single Nb atom on freestanding 1T-HfSe2 monolayer with one Se vacancy in the top Se layer | HSE06+rVV10 on r2SCAN+rVV10 geometries (remark: the same calculation in r2SCAN+rVV10 missed its lab check) | energy at the most stable site relative to an adatom on the pristine sheet: -0.72 eV
single Ta atom on freestanding 1T-SnS2 monolayer with two S vacancies at nearest sites on opposite faces | HSE06+rVV10 on r2SCAN+rVV10 geometries (remark: the same calculation in r2SCAN+rVV10 missed its lab check) | E_TS for penetration vs. adatom on the pristine sheet: 0.43 eV